First-principles data

| Compound | Symmetry | Case | Theory | Remark | Result |
|---|---|---|---|---|---|
| amorphous gallium-zinc oxide (2:1 Ga:Zn) | - | O atom (neighbours Ga at 1.83 Å (which has 4 O), Ga at 1.88 Å (4 O), Ga at 1.94 Å (3 O); 3.88 Å from the defect) at an O vacancy holding one H (charge -1; as H on metal; the missing O was bonded to 2 Ga and 2 Zn; nearest metals Ga at 1.6 Å, Ga at 2.1 Å, Zn at 2.4 Å, Zn at 3.3 Å and Zn at 3.4 Å) | r2SCAN meta-GGA | not checked against measurements; a learned potential made the glass; metals trap two of the electrons; includes a lasting rearrangement of the glass; without the cell's charged background, about 0.2 eV higher per unit of positive charge; with the core hole its sign may differ | O 1s binding energy shift in the initial-state approximation, relative to the O mean in the pristine film -0.09 eV; O 1s binding energy shift in the initial-state approximation, relative to the same atom without the defect -0.58 eV |
| amorphous 5:1:3 indium-gallium-zinc oxide | - | Zn atom (neighbours O at 1.93, 1.94 and 1.96 Å; H at 1.70 Å; nearest metal In at 2.96 Å; 1.7 Å from the defect) at interstitial H (charge -1; as H on metal; nearest metals Zn at 1.7 Å, In at 1.9 Å, Zn at 2.5 Å, Ga at 2.9 Å and In at 3.2 Å) | HSE06 ΔSCF on r2SCAN geometries | not checked against measurements; a learned potential made the glass; usually not the lowest form at this charge; without the cell's charged background, about 0.2 eV higher per unit of positive charge | Zn 2p chemical shift in binding energy, referenced to the average of all Zn sites in the defect-free film 0.17 eV |
| baddeleyite (zirconium dioxide) | - | defect pair of a carbon atom occupying an oxygen lattice site and a niobium atom occupying a zirconium lattice site, charge -2, spin 1/2, on the O site with 4 Zr at a mean 2.21 Å, about C1 symmetry, nucleus: Nb with 1 C at 2.02 Å and 6 O at 2.10 to 2.33 Å, part of the defect and with the most spin | DD-PBE0 on HSE06 geometries | not checked against measurements; the sign means little, as η is near 1 | ⁹³Nb quadrupolar coupling constant (C_Q) 99.7 MHz |
| gas-phase ligand exchange between MoOCl₄ and GeH₄ to form MoH(O)Cl₃ and GeH₃Cl | - | - | transition-state theory with Eckart tunneling on r2SCAN-D4//ωB97X-D3(BJ) | not checked against measurements | log10 k_HPL at 100 °C (k in cm³/molecule/s) -26.7; log10 k_HPL at 200 °C (k in cm³/molecule/s) -23.9; log10 k_HPL at 300 °C (k in cm³/molecule/s) -21.9; log10 k_HPL at 400 °C (k in cm³/molecule/s) -20.6 |
| cubic carbon (C) | No. 227 | substitutional yttrium, charge 0, spin 1/2, about Cs symmetry, nucleus: C with 4 C at 1.51 to 1.54 Å, 3.6 Å from the atom with the most spin, mean of 2 alike | r2SCAN on HSE06 geometries | in a test radical the isotropic part was over 25% off the all-electron value | ¹³C isotropic hyperfine parameter a_iso 8.60 MHz; axial component b of the carbon-13 hyperfine tensor (A∥ = a + 2b) 1.27 MHz |
| amorphous indium-zinc oxide (2:1 In:Zn) | - | In atom (neighbours O at 2.07, 2.12, 2.15 and 2.18 Å; H at 1.84 Å; nearest metal Zn at 3.23 Å; 1.84 Å from the defect) at an O vacancy holding two H (charge 0; as two H on metals; the missing O was bonded to 3 In and 1 Zn; nearest metals In at 2.0 Å, In at 2.1 Å, In at 2.4 Å, Zn at 2.7 Å and In at 3.3 Å) | HSE06 on r2SCAN geometries | such values missed their lab check, which had only other elements; a learned potential made the glass | C_Q(¹¹⁵In) -64 MHz; quadrupolar asymmetry parameter η_Q 0.52 |
| MoO(OH)Br₂* → MoOBr₂* + OH* on Si-terminated Mo₅Si₃(110) | - | - | harmonic transition-state theory on RPBE//rev-vdW-DF2 | - | 200 °C forward rate constant, log10(k/s⁻¹) 11.8; 300 °C forward rate constant, log10(k/s⁻¹) 12.2; 400 °C forward rate constant, log10(k/s⁻¹) 12.5; log10 of the reverse reaction rate per site in s⁻¹ at unit coverages and 300 °C 11.9 |
| hexagonal cobalt (Co) | No. 194 | isolated 3.96 nm thick (0001) slab, 20-layer slab at 300 K, current in the [11̄00] direction | DFT (PBEsol) | not checked against measurements | ballistic-limit G/W (chemical potential shift Δμ = -0.2 eV) 53.6 G₀/nm; ballistic-limit G/W (chemical potential shift Δμ = -0.1 eV) 54.6 G₀/nm; ballistic-limit G/W (chemical potential shift Δμ = +0.1 eV) 57.5 G₀/nm; ballistic-limit G/W (chemical potential shift Δμ = +0.2 eV) 59.7 G₀/nm |